Simulation summary

An S atom (bonded to 2 H, and to Ir of the surface) of intact adsorbed H2S on clean Ir(111) (θ = 0.98 nm⁻²) was studied in r²SCAN+rVV10 (remark: at best metastable, as a reacted form is lower), where its length of the S–H bond equals 1.36 Å, its d(S–Ir_surf) equals 2.32 Å and its vertical distance above the highest heavy atom of the adsorbate-free surface equals 2.4 Å.

An S atom (bonded to H and C, and to Hf of the surface; donating an H bond to O) of intact adsorbed PhSH on monoclinic HfO2(-111) hydroxylated to 2.3 bridged and 2.3 terminal OH groups/nm² (θ = 0.76 nm⁻²) was studied in r²SCAN+rVV10, where its length of the S–H bond equals 1.39 Å, its length of the S–C bond equals 1.77 Å, its d(S–Hf_surf) equals 2.89 Å, its r(H···O) as hydrogen-bond donor equals 1.74 Å and its vertical distance above the highest heavy atom of the adsorbate-free surface equals 1.0 Å.

An S atom (bonded to H and C, and to Al of the surface) of intact adsorbed MeSH on a-Al2O3 functionalized with OH at 7.2 groups/nm² (θ = 0.90 nm⁻²) was studied in r²SCAN+rVV10 (remark: one small patch, and a learned potential made the glass; the surface is metastable, as it has a lower form), where its length of the S–H bond equals 1.34 Å, its length of the S–C bond equals 1.82 Å, its d(S–Al_surf) equals 2.56 Å and its vertical distance above the highest heavy atom of the adsorbate-free surface equals 0.4 Å.